Calculated properties

r²SCAN molecular dynamics run on amorphous SiO2 with 4.1 Si-CH3 per nm², one impact of a neutral 50 eV Ar atom, incident along the normal, on a line that passes 0.98 Å from H 1.2 Å above the top and 1.54 Å from H 1.4 Å above the top, slab at 0 K, depths below the host's highest atom, negative above it (remark: the slab is thin for this impact; one trajectory, not a mean; a learned potential made the glass) finished: depth of the projectile (at 0.8 fs) = -3.99 Å, depth of the projectile (at 5 fs) = -3.34 Å, depth of the projectile (at 9.2 fs) = -2.70 Å, depth of the projectile (at 13.6 fs) = -2.05 Å, depth of the projectile (at 18 fs) = -1.43 Å, depth of the projectile (at 22.8 fs) = -0.82 Å
r²SCAN molecular dynamics run on clean Si(100)-p(2×2) asymmetric-dimer surface after addition of 10.2 Cl/nm², one impact of a neutral 50 eV Ar atom, incident along the normal, aimed at a point 0.1 Å from the middle of the widest gap between the top atoms, on a line that passes 0.29 Å from Cl 1.1 Å below the top and 0.60 Å from Si 3.0 Å below the top, slab at 0 K, at the moment of the greatest force on the projectile (remark: the slab is thin for this impact; one trajectory, not a mean) finished: depth of the projectile (below the host's highest atom, negative above it) = 0.01 Å